GGA-PBEsol predicts that Mn3Fe3SnGe (P-6m2) (at 5 GPa) has a cell parameter a of 5.183 angstrom, a lattice constant c of 4.124 angstrom, a theoretical density of 9.064 g/cm^3, an avg. NN distance r_NN of 2.471 angstrom, a shortest Ge nearest-neighbour distance of 2.581 angstrom and a longest center-to-vertex distance in the Ge coordination polyhedron of 2.594 angstrom. GGA-PBE predicts that In₅GaP₂Sb₄ (Cm) (under biaxial strain of -1% in the (001) plane) has a cell parameter a of 23.09 angstrom, a unit-cell edge length b of 4.439 angstrom, a lattice constant c of 7.803 angstrom, a theoretical density of 5.245 g/cm^3, an avg. NN distance r_NN of 2.650 angstrom and a shortest In nearest-neighbour distance of 2.560 angstrom. GGA-PBE predicts that FeCo2Ni (Cmmm) (-1% biaxial strain in the (001) plane) has a cell parameter a of 4.945 angstrom, a unit-cell edge length b of 7.065 angstrom, a lattice constant c of 2.510 angstrom, a theoretical density of 8.803 g/cm^3, an avg. NN distance r_NN of 2.472 angstrom and a shortest Fe nearest-neighbour distance of 2.472 angstrom. r²SCAN predicts that In₃AlN₂Sb₂ (Cmm2) (external pressure of 2 GPa) has a cell parameter a of 6.701 angstrom, a unit-cell edge length b of 8.521 angstrom, a lattice constant c of 6.050 angstrom, a theoretical density of 6.180 g/cm^3, an avg. NN distance r_NN of 2.215 angstrom and a shortest N nearest-neighbour distance of 1.846 angstrom. GGA-PBEsol gives Ru₄Ir₃ (P3m1) (uniaxial strain ε = +1.5% along [11-20]) a cell parameter a of 2.709 angstrom, a lattice constant c of 30.02 angstrom, a theoretical density of 16.91 g/cm^3, an avg. NN distance r_NN of 2.631 angstrom, a shortest Ir nearest-neighbour distance of 2.637 angstrom and a longest center-to-vertex distance in the Ir coordination polyhedron of 2.748 angstrom. r²SCAN gives YLuAl₂O₆ (R3) a cell parameter a of 5.306 angstrom, a lattice constant c of 13.74 angstrom, a theoretical density of 6.156 g/cm^3 and an avg. NN distance r_NN of 1.995 angstrom. GGA-PBEsol gives FePdAs₂Se₂ (P2₁) (external pressure of 2.5 GPa) a cell parameter a of 5.815 angstrom, a unit-cell edge length b of 5.812 angstrom, a lattice constant c of 5.832 angstrom, a theoretical density of 7.920 g/cm^3, an avg. NN distance r_NN of 2.343 angstrom and a shortest Fe nearest-neighbour distance of 2.289 angstrom. Experimentally, BN (cubic (β), F-43m) at ambient pressure has a density of 3.48 g/cm³. Experimentally, BN (α-BN, graphite type, P-6m2) at ambient pressure has a = 2.504, c = 6.674 Å. rVV10 predicts that BN (P-6m2) (at 2 GPa) has a cell parameter a of 2.512 angstrom, a lattice constant c of 6.349 angstrom, a theoretical density of 2.376 g/cm^3, an avg. NN distance r_NN of 1.450 angstrom, a shortest B nearest-neighbour distance of 1.450 angstrom and a longest center-to-vertex distance in the B coordination polyhedron of 1.450 angstrom. r2SCAN+rVV10 gives MgGe₂ZrO₅ (P3m1) (under biaxial strain of -0.75% in the (0001) plane) a cell parameter a of 3.182 angstrom, a lattice constant c of 15.39 angstrom, a theoretical density of 4.193 g/cm^3, an avg. NN distance r_NN of 2.010 angstrom, a shortest Ge nearest-neighbour distance of 2.039 angstrom and a longest center-to-vertex distance in the Ge coordination polyhedron of 2.041 angstrom. GGA-PBEsol gives Mn₆RuPtN₂ (P4/mmm) (under biaxial strain of -0.75% in the (001) plane) (remark: doubtful) a cell parameter a of 3.754 angstrom, a lattice constant c of 7.691 angstrom, a theoretical density of 10.02 g/cm^3, an avg. NN distance r_NN of 2.038 angstrom, a shortest Mn nearest-neighbour distance of 1.884 angstrom and a longest center-to-vertex distance in the Mn coordination polyhedron of 1.926 angstrom. PBE+D3(BJ) predicts that MoReSe₄ (P-6m2) has a cell parameter a of 3.254 angstrom, a lattice constant c of 12.63 angstrom, a theoretical density of 8.573 g/cm^3 and an avg. NN distance r_NN of 2.525 angstrom. rVV10 predicts that ZrPdS₄ (P2/m) (under biaxial strain of -1.2% in the (100) plane) has a cell parameter a of 5.728 angstrom, a unit-cell edge length b of 3.626 angstrom, a lattice constant c of 5.972 angstrom, a theoretical density of 4.365 g/cm^3, an avg. NN distance r_NN of 2.487 angstrom and a shortest Pd nearest-neighbour distance of 2.457 angstrom. r²SCAN gives Mg₂Zn₅O₇ (R3m) (external pressure of 8 GPa) a cell parameter a of 3.174 angstrom, a lattice constant c of 54.32 angstrom, a theoretical density of 5.126 g/cm^3, an avg. NN distance r_NN of 1.940 angstrom, a shortest O nearest-neighbour distance of 1.930 angstrom and a longest center-to-vertex distance in the O coordination polyhedron of 1.950 angstrom. LDA predicts that In₃AlO₆ (R3) (under biaxial strain of +0.8% in the (0001) plane) has a cell parameter a of 5.336 angstrom, a lattice constant c of 13.82 angstrom, a theoretical density of 6.832 g/cm^3, an avg. NN distance r_NN of 1.987 angstrom, a shortest In nearest-neighbour distance of 2.099 angstrom and a longest center-to-vertex distance in the In coordination polyhedron of 2.259 angstrom. GGA-PBEsol gives Ag3Cu3Sn2 (R3m) a cell parameter a of 4.518 angstrom, a lattice constant c of 22.09 angstrom, a theoretical density of 9.591 g/cm^3 and an avg. NN distance r_NN of 2.699 angstrom. r²SCAN predicts that Sr2CrMoO6 (Fm-3m) has a cell parameter a of 7.817 angstrom, a theoretical density of 5.829 g/cm^3 and an avg. NN distance r_NN of 2.113 angstrom. r²SCAN gives Sn₂GeSi (R3m) a cell parameter a of 4.269 angstrom, a lattice constant c of 21.35 angstrom, a theoretical density of 4.997 g/cm^3 and an avg. NN distance r_NN of 2.590 angstrom. Experimentally, unstrained TiSi (Pnma) has a density of 4.21 g/cm³ (X-ray). GGA-PBE predicts that TiSi (Cmmm) (uniaxial strain ε = +1% along [100]) has a cell parameter a of 3.694 angstrom, a unit-cell edge length b of 4.158 angstrom, a lattice constant c of 3.806 angstrom, a theoretical density of 4.315 g/cm^3, an avg. NN distance r_NN of 2.652 angstrom and a shortest Ti nearest-neighbour distance of 2.652 angstrom. PBE+D3(BJ) predicts that InGaSe₂ (P6₃mc) has a cell parameter a of 3.890 angstrom, a lattice constant c of 16.38 angstrom, a theoretical density of 5.299 g/cm^3, an avg. NN distance r_NN of 2.569 angstrom, a shortest Ga nearest-neighbour distance of 2.517 angstrom and a longest center-to-vertex distance in the Ga coordination polyhedron of 2.616 angstrom. r²SCAN gives Al2PSb (R3m) (at 2 GPa) a cell parameter a of 4.074 angstrom, a lattice constant c of 20.09 angstrom, a theoretical density of 3.564 g/cm^3, an avg. NN distance r_NN of 2.432 angstrom, a shortest Sb nearest-neighbour distance of 2.570 angstrom and a longest center-to-vertex distance in the Sb coordination polyhedron of 2.633 angstrom. GGA-PBEsol gives WRuIrCo (Pmmm) (uniaxial strain ε = -1.5% along [100]) a cell parameter a of 3.655 angstrom, a unit-cell edge length b of 3.756 angstrom, a lattice constant c of 3.835 angstrom, a theoretical density of 16.91 g/cm^3, an avg. NN distance r_NN of 2.620 angstrom and a shortest Ir nearest-neighbour distance of 2.620 angstrom. GGA-PBEsol gives TaWCo6 (P-6m2) a cell parameter a of 5.064 angstrom, a lattice constant c of 4.065 angstrom, a theoretical density of 13.21 g/cm^3, an avg. NN distance r_NN of 2.451 angstrom, a shortest Ta nearest-neighbour distance of 2.533 angstrom and a longest center-to-vertex distance in the Ta coordination polyhedron of 2.549 angstrom. PBE+U gives EuFe₄Si₂ (P4₂/mnm) a cell parameter a of 7.243 angstrom and a lattice constant c of 3.734 angstrom. r²SCAN predicts that Au₃Pb (Fm-3m) has a cell parameter a of 6.888 angstrom, a theoretical density of 16.22 g/cm^3 and an avg. NN distance r_NN of 2.983 angstrom.